First-principles data

## sample 1 of silicon contacted by amorphous Ti₀.₆₂Si₀.₃₈ with the Si atom at site 3 of plane 2 (adjacent to 1 Ti and 4 Si) replaced by C
DFT-r2SCAN results
change in volume relative to the undoped structure: -12.0 Å^3
residual energy after dopant removal: 0.00046 eV
magnitude of the volume change remaining once the dopant is removed: 0.12 Å^3

## Ga_Si in the film at the a-Ti₀.₅₀Si₀.₅₀/Si interface (sample 6, site 1, neighbors: 2 Ti, 4 Si)
DFT-r2SCAN results
change in volume relative to the undoped structure: 3.24 Å^3
residual energy after dopant removal: 0.00052 eV
magnitude of the volume change remaining once the dopant is removed: 0.061 Å^3

## Sn_Ge at the a-Ti₀.₆₂(Si,Ge)0.38/Si₀.₅Ge₀.₅ interface (layer 1, site 3, neighbors: 3 Ti + 1 Ge + 2 Si, sample 3)
DFT-r2SCAN results
change in volume relative to the undoped structure: 5.27 Å^3
residual energy after dopant removal: 0.00018 eV
magnitude of the volume change remaining once the dopant is removed: 0.077 Å^3

## In for Si in plane 2 (site 4, with 4 Si as neighbours) at a contact of amorphous Mo0.33Si0.67 on Si, sample 2
DFT-r2SCAN results
change in volume relative to the undoped structure: 11.2 Å^3
residual energy after dopant removal: -0.00051 eV
magnitude of the volume change remaining once the dopant is removed: 2.4 Å^3

## sample 14 of the contact of amorphous Ti₀.₅₀Si₀.₅₀ on silicon with Si replaced by Sb at plane 4, site 1 (4 Si neighbours)
DFT-r2SCAN results
change in volume relative to the undoped structure: 9.13 Å^3
residual energy after dopant removal: -1e-05 eV
magnitude of the volume change remaining once the dopant is removed: 0.19 Å^3

## sample 3 of silicon contacted by amorphous Pt₀.₅₀Si₀.₅₀ with the Si atom at site 1 of plane 1 (adjacent to 2 Pt and 2 Si) replaced by P
DFT-r2SCAN results
change in volume relative to the undoped structure: 0.484 Å^3
residual energy after dopant removal: 0.00084 eV
magnitude of the volume change remaining once the dopant is removed: 0.19 Å^3

## substitutional P on Si site 2 (2 Ge and 2 Si neighbors) in layer 3 of the a-Ti₀.₅₀(Si,Ge)0.50/Si₀.₅Ge₀.₅ interface (sample 9)
DFT-r2SCAN results
change in volume relative to the undoped structure: 4.84 Å^3
residual energy after dopant removal: 0.0022 eV
magnitude of the volume change remaining once the dopant is removed: 0.69 Å^3

## substitutional Ga on Si site 1 (2 Ge and 2 Si neighbors) in layer 1 of the a-Ti₀.₅₀(Si,Ge)0.50/Si₀.₅Ge₀.₅ interface (sample 13)
DFT-r2SCAN results
change in volume relative to the undoped structure: 2.37 Å^3
residual energy after dopant removal: 0.00044 eV
magnitude of the volume change remaining once the dopant is removed: 0.013 Å^3

## B for Si in plane 4 (site 4, with 4 Si as neighbours) at a contact of amorphous Ti0.50Si0.50 on Si, sample 9
DFT-r2SCAN results
change in volume relative to the undoped structure: -13.3 Å^3
residual energy after dopant removal: 0.0011 eV
magnitude of the volume change remaining once the dopant is removed: 0.26 Å^3

## C for Si in the film (site 2, with 3 Ni and 2 Si as neighbours) at a contact of amorphous Ni0.50Si0.50 on Si, sample 3
DFT-r2SCAN results
change in volume relative to the undoped structure: -6.41 Å^3
residual energy after dopant removal: 0.00095 eV
magnitude of the volume change remaining once the dopant is removed: 0.37 Å^3

## In_Ge at the a-Ti₀.₃₃(Si,Ge)0.67/Si₀.₅Ge₀.₅ interface (layer 3, site 4, neighbors: 1 Ti + 1 Ge + 3 Si, sample 4)
DFT-r2SCAN results
change in volume relative to the undoped structure: 6.50 Å^3
residual energy after dopant removal: 0.00042 eV
magnitude of the volume change remaining once the dopant is removed: 0.081 Å^3

## amorphous Ti₀.₅₀(Si,Ge)0.50 contact to Si₀.₅Ge₀.₅ with Sb replacing Ge in the film (wide sample 8, site 4, neighbouring atoms 1 Ti, 3 Ge and 1 Si)
DFT-r2SCAN results
change in volume relative to the undoped structure: 8.77 Å^3
residual energy after dopant removal: 0.00027 eV
magnitude of the volume change remaining once the dopant is removed: 0.00099 Å^3